LDA on r2SCAN+rVV10 geometries predicts that a free-standing (112) film of 8 cation layers cut from tetragonal (P42/nmc) HfO2 (indexed on a 3.6 × 3.6 × 5.2 Å cell, with 3 HCl taken up on each face per 36 Å² cell) (remark: not checked against measurements; it may have no barrier to the lower form; only metastable) has a γ_surf (mean of both faces, relative to the crystal and free HCl at 0 K) of -0.6 J/m^2, an E − E_ref (ref.: bulk monoclinic P21/c with isolated HCl at 0 K) of -45.7 meV per cation and an average adsorption energy E_ads per HCl molecule, referenced to the clean slab (negative if favourable) of -1.874 eV. DFT-PBEsol gives the (2 2 -1) surface of NiAl (space group Pm-3m) (unreconstructed, vicinal to (110), second lowest-energy edge termination in PBEsol at midway chemical potentials, whose least coordinated atom is Ni with 7 neighbours, with 0.5 fewer Al atoms per period than the crystal and its terraces would have) (remark: not checked against measurements) a γ_surf (chemical potentials midway between the pure elements' limits) of 2.3 J/m^2. HSE06 on r2SCAN+rVV10 geometries predicts that a free-standing (001) slab of tetragonal (P42/nmc) ZrO2 with 6 cation layers (clean (2×1) slab, indexed to a 3.6 Å × 3.6 Å × 5.2 Å cell) (remark: not checked against measurements) has a γ_surf (mean of both faces) of 1.3 J/m^2, a relative energy ΔE referenced to monoclinic P21/c bulk of 437.5 meV per cation, a bulk energy of the parent phase with respect to monoclinic P21/c bulk of 95.3 meV per cation and an absolute value of the vacuum-level discontinuity across the film of 0.00 eV. PBEsol on r2SCAN+rVV10 geometries predicts that a slab model of the orthorhombic Pca21 Hf0.5Zr0.5O2 (111) surface (free-standing, 5 cation layers) (spontaneous polarization along c, Hf/Zr/Hf/Zr plane sequence, 2 H2O/45 Å² adsorbed on each face, 1 H⁺/45 Å² shifted from the + face to the − face) (remark: not checked against measurements) has a γ_surf (mean of both faces, relative to the crystal and free H2O at 0 K) of 0.3 J/m^2, an E − E_ref (ref.: bulk monoclinic P21/c with isolated H2O at 0 K) of 137.1 meV per cation, a bulk energy of the parent phase with respect to monoclinic P21/c bulk of 55.2 meV per cation and a ΔE per cell for H2O uptake by the bare film (ΔE < 0 is favorable) of -6.014 eV. one-shot HSE06 on r2SCAN+rVV10 orbitals and geometries gives a free-standing (112) film of 6 cation layers cut from anatase (I41/amd) TiO2 (with 1 H2O taken up on each face per 29 Å² cell) (remark: the same calculation in r2SCAN+rVV10 missed its lab check) a γ_surf (mean of both faces, relative to the crystal and free H2O at 0 K) of 0.3 J/m^2 and an average adsorption energy E_ads per H2O molecule, referenced to the clean slab (negative if favourable) of -1.048 eV. r2SCAN+rVV10//rev-vdW-DF2 predicts that the (100) facet of Mo3Si (space group No. 223) (outer planes as cut: Mo/Mo2Si/Mo/Mo2Si at depths of 0.0/1.2/2.4/3.7 Å) (remark: not checked against measurements) has a γ_surf (at mid-range chemical potentials) of 3.5 J/m^2. one-shot HSE06 on r2SCAN+rVV10 orbitals and geometries predicts that an unsupported (111) thin film of fluorite-structured CeO2 (Fm-3m) with 5 cation layers (surface loading of 5 H2O for every 51 Å² of each face) (remark: the same calculation in r2SCAN+rVV10 missed its lab check) has a γ_surf (mean of both faces, relative to the crystal and free H2O at 0 K) of -0.2 J/m^2 and an average adsorption energy E_ads per H2O molecule, referenced to the clean slab (negative if favourable) of -0.626 eV. RPBE//rev-vdW-DF2 gives the (101) surface of CuAl2 (space group I4/mcm) (outer planes as cut: Al/Cu/Al/Al at depths of 0.0/0.3/0.7/1.9 Å, axes: 6.0 × 6.0 × 4.9 Å) (remark: not checked against measurements) a γ_surf of 1.0 J/m^2.